Computed values

B2GP-PLYP-D3(BJ)//ωB97X-D3(BJ) gives dissociative electron ionisation of an isolated SiBr2 molecule giving neutral SiBr, Br⁺ and 2 outgoing electrons (remark: not checked against measurements) a thermodynamic threshold (T = 0 K) of 15.32 eV.